Calculated properties

Crystal	System	Theory	Remark	Result
otherwise clean GaAs(001)-β2(2×4)	reaction SiH3* → SiH2* + H* (decomposition of an adsorbed fragment; the group's H moves to a surface As atom that is three or more bonds from its site, and its Si atom bonds to a surface Ga atom that is two bonds from its site) at a threefold atom at the trench's edge and the dimer atom that it bears (Ga-SiH3 and As-H), 2.55 nm² cell	r2SCAN+rVV10	-	ΔZPE‡ -0.10 eV; zero-point vibrational energy (ZPVE) correction to the reaction energy 0.00 eV
low-cristobalite SiO2(101) carrying 4.9 single (Q³) SiOH groups per 100 Å²	reaction O-BBr2* + H2O → O-BBr(OH)* + HBr (co-reactant's ligand exchange; following O-H* + BBr3 → O-BBr2* + HBr; the grafted B is bonded to one O of the surface), simulation box cross-sectional area: 1.63 nm2	r2SCAN+rVV10	-	ZPE(TS) − ZPE(adsorbed reactants) -0.11 eV; zero-point energy correction to the transition-state energy relative to the separated reactants 0.05 eV; ZPE correction to the pre-reaction adsorption energy 0.16 eV; zero-point energy correction to the reaction energy (separated reactants to separated products) -0.01 eV
hydroxylated m-HfO2(-111) (2.3 terminal OH nm⁻², 2.3 bridging OH nm⁻²)	reaction O-H* + Fe(iPr-amd)2 → O-Fe(iPr-amd)* + HiPr-amd (first ligand exchange; iPr-amd = N,N'-diisopropylacetamidinato), slab model with a 1.31 nm² lateral cell	r2SCAN+rVV10	crowded by its periodic images	difference in zero-point energy between the transition state and the adsorbed state -0.11 eV; zero-point energy correction to the transition-state energy relative to the separated reactants -0.12 eV
Si3N4 (amorphous, surface NH2: 4.3 nm⁻², surface NH: 4.3 nm⁻²)	etch step (*N)SiF3 + HF(g) → *NH + SiF4(g) (HF breaking the last Si-N back bond; once the site has reacted with 2 HF), reaction site: Si, initial bonds to F: 1.57, 1.58 and 1.59 Å, to N: 1.68 Å, bond broken: 1.68 Å, cell area: 1.16 nm²	r2SCAN+rVV10	one patch of a glass that a learned potential made; one site of one small amorphous model; the reference surface relaxed to a lower form; the surface is metastable, as it has a lower form	change in zero-point energy from the adsorbed reactant to the transition state 0.00 eV; ZPE correction to the transition-state energy relative to the separated reactants 0.06 eV; zero-point energy correction to the adsorption energy prior to reaction 0.06 eV
Si(001)-(2×1) with H on the surrounding sites and one subsurface Ge atom right under the reaction site	reaction Cl* + H* → HCl(g) (recombinative desorption) at neighbouring atoms of two dimers in one row (Si-Cl and Si-H), slab model with a 2.36 nm² lateral cell	r2SCAN+rVV10	the saddle covers only part of the step	ΔZPE‡ -0.08 eV
otherwise H-terminated Ge(001)-(2×1)	reaction GeCl3* + H* → GeCl2* + HCl(g) (elimination from an adsorbed fragment; the group's Cl leaves with the other site's H) at neighbouring atoms of two dimers in one row (Ge-GeCl3 and Ge-H), slab model with a 2.56 nm² lateral cell	r2SCAN+rVV10	-	ΔZPE‡ -0.10 eV
hydrogen-terminated silicon (110) with one Si-H bond per top-layer atom	etch step Cl2(g) → Cl (held as an anion, near the surface but with no covalent bond to it) + Cl (on the site's neighbour Si), with the surface's Si-Si parted, and Si-H formed (the first reaction of Cl2 near the Si-Si chain bond of (*Si)(*SiH)2SiH), simulation box with 1.25 nm² in-plane area	r2SCAN+rVV10	-	change in zero-point energy from the adsorbed reactant to the transition state -0.05 eV; ZPE correction to the transition-state energy relative to the separated reactants -0.04 eV; zero-point energy correction to the adsorption energy prior to reaction 0.01 eV